Simulation summary

Q: What does r2SCAN+U give for glaserite-type Na3Fe(PO4)2?
A: The formation energy is -2.40 eV atom⁻¹.

Task: estimate the hybrid DFT (HSE06) result for Al2SiO5 (Pnnm).
Answer: formation energy -3.07 eV atom⁻¹
When it is measured, the formation enthalpy is -2589.9 kJ/mol (andalusite, 298.15 K).